Calculated properties

Within r2SCAN, Ca3In2P4 in Pnnm is found to have an rms vibrational amplitude of calcium along a single axis at T = 0 K of 0.055 angstrom, an rms vibrational amplitude of indium along a single axis at T = 0 K of 0.039 angstrom and an rms vibrational amplitude of phosphorus along a single axis at T = 0 K of 0.052 angstrom. D024 TiPt3 in P63/mmc was studied in r2SCAN, where its rms vibrational amplitude of titanium along a single axis at T = 0 K equals 0.043 angstrom and its rms vibrational amplitude of platinum along a single axis at T = 0 K equals 0.029 angstrom. ScIn(PO4)2 in I-4m2 was studied in r2SCAN, where its rms vibrational amplitude of scandium along a single axis at T = 0 K equals 0.040 angstrom, its rms vibrational amplitude of indium along a single axis at T = 0 K equals 0.032 angstrom, its rms vibrational amplitude of phosphorus along a single axis at T = 0 K equals 0.038 angstrom and its rms vibrational amplitude of oxygen along a single axis at T = 0 K equals 0.055 angstrom. Within r2SCAN, YMoN3 in Pmc21 is found to have an rms vibrational amplitude of yttrium along a single axis at T = 0 K of 0.036 angstrom, an rms vibrational amplitude of molybdenum along a single axis at T = 0 K of 0.032 angstrom and an rms vibrational amplitude of nitrogen along a single axis at T = 0 K of 0.057 angstrom. tetragonal BaNi2As2 in I4/mmm was studied in r2SCAN, where its rms vibrational amplitude of barium along a single axis at T = 0 K equals 0.041 angstrom, its rms vibrational amplitude of nickel along a single axis at T = 0 K equals 0.051 angstrom and its rms vibrational amplitude of arsenic along a single axis at T = 0 K equals 0.045 angstrom. Within r2SCAN, Cu2CdSiSe4 in Pmn21 is found to have an rms vibrational amplitude of copper along a single axis at T = 0 K of 0.054 angstrom, an rms vibrational amplitude of cadmium along a single axis at T = 0 K of 0.047 angstrom, an rms vibrational amplitude of silicon along a single axis at T = 0 K of 0.048 angstrom and an rms vibrational amplitude of selenium along a single axis at T = 0 K of 0.043 angstrom. Within r2SCAN, Ca2PtN2 in I4/mmm is found to have an rms vibrational amplitude of calcium along a single axis at T = 0 K of 0.047 angstrom, an rms vibrational amplitude of platinum along a single axis at T = 0 K of 0.032 angstrom and an rms vibrational amplitude of nitrogen along a single axis at T = 0 K of 0.058 angstrom. Within r2SCAN+rVV10, MgGa2Te4 in P-42m is found to have an rms vibrational amplitude of magnesium along a single axis at T = 0 K of 0.061 angstrom, an rms vibrational amplitude of gallium along a single axis at T = 0 K of 0.047 angstrom and an rms vibrational amplitude of tellurium along a single axis at T = 0 K of 0.042 angstrom. Within r2SCAN, hessite (Ag2Te) is found to have an rms vibrational amplitude of silver along a single axis at T = 0 K of 0.052 angstrom and an rms vibrational amplitude of tellurium along a single axis at T = 0 K of 0.042 angstrom. Within r2SCAN, Y2Pt2O7 in Fd-3m is found to have an rms vibrational amplitude of yttrium along a single axis at T = 0 K of 0.035 angstrom, an rms vibrational amplitude of platinum along a single axis at T = 0 K of 0.024 angstrom and an rms vibrational amplitude of oxygen along a single axis at T = 0 K of 0.051 angstrom. Within r2SCAN, Pt3In7 in Im-3m is found to have an rms vibrational amplitude of platinum along a single axis at T = 0 K of 0.032 angstrom and an rms vibrational amplitude of indium along a single axis at T = 0 K of 0.040 angstrom. CoGa3 in P42/mnm was studied in r2SCAN, where its rms vibrational amplitude of cobalt along a single axis at T = 0 K equals 0.038 angstrom and its rms vibrational amplitude of gallium along a single axis at T = 0 K equals 0.048 angstrom. Within r2SCAN, MgHfN2 in R-3m is found to have an rms vibrational amplitude of magnesium along a single axis at T = 0 K of 0.051 angstrom, an rms vibrational amplitude of hafnium along a single axis at T = 0 K of 0.027 angstrom and an rms vibrational amplitude of nitrogen along a single axis at T = 0 K of 0.050 angstrom. GaCrO3 in C2/c was studied in r2SCAN+U, where its rms vibrational amplitude of gallium along a single axis at T = 0 K equals 0.036 angstrom, its rms vibrational amplitude of chromium along a single axis at T = 0 K equals 0.035 angstrom and its rms vibrational amplitude of oxygen along a single axis at T = 0 K equals 0.052 angstrom. Within r2SCAN, La(HCO2)3 in R3m is found to have an rms vibrational amplitude of lanthanum along a single axis at T = 0 K of 0.034 angstrom, an rms vibrational amplitude of hydrogen along a single axis at T = 0 K of 0.153 angstrom, an rms vibrational amplitude of carbon along a single axis at T = 0 K of 0.066 angstrom and an rms vibrational amplitude of oxygen along a single axis at T = 0 K of 0.069 angstrom. CsAsOF4 in P21/c was studied in r2SCAN, where its rms vibrational amplitude of cesium along a single axis at T = 0 K equals 0.050 angstrom, its rms vibrational amplitude of arsenic along a single axis at T = 0 K equals 0.043 angstrom, its rms vibrational amplitude of oxygen along a single axis at T = 0 K equals 0.061 angstrom and its rms vibrational amplitude of fluorine along a single axis at T = 0 K equals 0.072 angstrom. Within r2SCAN, alpha-SnF2 in C2/c is found to have an rms vibrational amplitude of tin along a single axis at T = 0 K of 0.045 angstrom and an rms vibrational amplitude of fluorine along a single axis at T = 0 K of 0.079 angstrom. ZnBeTe2 in I-42d was studied in r2SCAN+rVV10, where its rms vibrational amplitude of zinc along a single axis at T = 0 K equals 0.048 angstrom, its rms vibrational amplitude of beryllium along a single axis at T = 0 K equals 0.071 angstrom and its rms vibrational amplitude of tellurium along a single axis at T = 0 K equals 0.037 angstrom. Within r2SCAN+rVV10, La2S3 in Pnma is found to have an rms vibrational amplitude of lanthanum along a single axis at T = 0 K of 0.035 angstrom and an rms vibrational amplitude of sulfur along a single axis at T = 0 K of 0.052 angstrom. Within r2SCAN, Ba3Pt2O9 in R-3c is found to have an rms vibrational amplitude of barium along a single axis at T = 0 K of 0.039 angstrom, an rms vibrational amplitude of platinum along a single axis at T = 0 K of 0.028 angstrom and an rms vibrational amplitude of oxygen along a single axis at T = 0 K of 0.061 angstrom. Ba2PO3N in Pnma was studied in r2SCAN, where its rms vibrational amplitude of barium along a single axis at T = 0 K equals 0.038 angstrom, its rms vibrational amplitude of phosphorus along a single axis at T = 0 K equals 0.041 angstrom, its rms vibrational amplitude of oxygen along a single axis at T = 0 K equals 0.065 angstrom and its rms vibrational amplitude of nitrogen along a single axis at T = 0 K equals 0.061 angstrom. Within r2SCAN, Cs2MgH4 in I4/mmm is found to have an rms vibrational amplitude of cesium along a single axis at T = 0 K of 0.047 angstrom, an rms vibrational amplitude of magnesium along a single axis at T = 0 K of 0.063 angstrom and an rms vibrational amplitude of hydrogen along a single axis at T = 0 K of 0.153 angstrom. BiSbTe2S in R3m was studied in r2SCAN+rVV10, where its rms vibrational amplitude of bismuth along a single axis at T = 0 K equals 0.038 angstrom, its rms vibrational amplitude of antimony along a single axis at T = 0 K equals 0.045 angstrom, its rms vibrational amplitude of tellurium along a single axis at T = 0 K equals 0.041 angstrom and its rms vibrational amplitude of sulfur along a single axis at T = 0 K equals 0.060 angstrom. Within r2SCAN, AgRhSnS4 in Imma is found to have an rms vibrational amplitude of silver along a single axis at T = 0 K of 0.046 angstrom, an rms vibrational amplitude of rhodium along a single axis at T = 0 K of 0.033 angstrom, an rms vibrational amplitude of tin along a single axis at T = 0 K of 0.037 angstrom and an rms vibrational amplitude of sulfur along a single axis at T = 0 K of 0.047 angstrom. Within r2SCAN, Sc2TeO6 in P321 is found to have an rms vibrational amplitude of scandium along a single axis at T = 0 K of 0.041 angstrom, an rms vibrational amplitude of tellurium along a single axis at T = 0 K of 0.028 angstrom and an rms vibrational amplitude of oxygen along a single axis at T = 0 K of 0.054 angstrom. AlPSe4 in P-42c was studied in r2SCAN+rVV10, where its rms vibrational amplitude of aluminum along a single axis at T = 0 K equals 0.058 angstrom, its rms vibrational amplitude of phosphorus along a single axis at T = 0 K equals 0.050 angstrom and its rms vibrational amplitude of selenium along a single axis at T = 0 K equals 0.051 angstrom. ThSi2-type YSi2 in I41/amd was studied in r2SCAN, where its rms vibrational amplitude of yttrium along a single axis at T = 0 K equals 0.043 angstrom and its rms vibrational amplitude of silicon along a single axis at T = 0 K equals 0.054 angstrom. Within r2SCAN+rVV10, MnHfSe4 in P2/m is found to have an rms vibrational amplitude of manganese along a single axis at T = 0 K of 0.044 angstrom, an rms vibrational amplitude of hafnium along a single axis at T = 0 K of 0.037 angstrom and an rms vibrational amplitude of selenium along a single axis at T = 0 K of 0.042 angstrom. Within r2SCAN, Nd(OH)3 in P63/m is found to have an rms vibrational amplitude of neodymium along a single axis at T = 0 K of 0.033 angstrom, an rms vibrational amplitude of oxygen along a single axis at T = 0 K of 0.063 angstrom and an rms vibrational amplitude of hydrogen along a single axis at T = 0 K of 0.158 angstrom. Within r2SCAN+U, MnGeO3 in C2/c is found to have an rms vibrational amplitude of manganese along a single axis at T = 0 K of 0.045 angstrom, an rms vibrational amplitude of germanium along a single axis at T = 0 K of 0.036 angstrom and an rms vibrational amplitude of oxygen along a single axis at T = 0 K of 0.057 angstrom. MgMnGa4Se8 in C2 was studied in r2SCAN+rVV10, where its rms vibrational amplitude of magnesium along a single axis at T = 0 K equals 0.060 angstrom, its rms vibrational amplitude of manganese along a single axis at T = 0 K equals 0.051 angstrom, its rms vibrational amplitude of gallium along a single axis at T = 0 K equals 0.045 angstrom and its rms vibrational amplitude of selenium along a single axis at T = 0 K equals 0.045 angstrom. Within r2SCAN, zinc-blende BePo in F-43m is found to have an rms vibrational amplitude of beryllium along a single axis at T = 0 K of 0.072 angstrom and an rms vibrational amplitude of polonium along a single axis at T = 0 K of 0.034 angstrom.